Simulation summary

According to PBEsol, CaMg3Zn8 in Cm has an average DOS within approximately ±0.4 eV of the Fermi level of 0.306 states/eV per atom.
According to PBEsol, Hf₂NiCu₃Ga₂ in P3m1 has an average DOS within approximately ±0.4 eV of the Fermi level of 0.442 states/eV per atom.
According to HSE12, sulfur substituting for arsenic (SAs) (next to 1 Al and 3 Ga) in Ga₂Al₂N₃As in P1 (on 1 of 4 sublattice sites) has an average DOS within approximately ±0.4 eV of the Fermi level of 0.058 states/eV per atom.
At the r2SCAN level, zinc substituting for manganese (ZnMn) in TiMnRuSn in F4̄3m (on 1 of 8 sublattice sites) shows an average DOS within approximately ±0.4 eV of the Fermi level of 0.511 states/eV per atom, a spin polarization P close to the Fermi level of -65.62 %, a net spin magnetisation per cell of 6.816 μB and a largest local spin magnetic moment μ_spin of 3.695 μB.